Simulation summary

Q: What does DFT (PBEsol) give for a (10-10) slab of lanthanum nickel silicide (LaNi3Si2) (P63/mmc, No. 194) (3.4 Å thick film)?
A: The E_surf is 2.04 J/m^2.

Q: What does DFT (PBEsol) give for a (010) slab of titanium vanadium silicide (Ti2VSi3) (Amm2, No. 38) (3.7 Å thick film)?
A: The E_surf is 2.34 J/m^2.